NbCoP (P-62m), (10-10) surface, 10.4 Å film by r2SCAN -> average nearest-neighbor distance 2.318 angstrom, separation of the film's two opposite outermost atomic planes 9.204 angstrom, minimum nearest-neighbour distance 2.229 angstrom
La2Ni4P3 (I-4m2), (100) surface, 7.9 Å film by r2SCAN -> average nearest-neighbor distance 2.398 angstrom, separation of the film's two opposite outermost atomic planes 6.124 angstrom, minimum nearest-neighbour distance 2.205 angstrom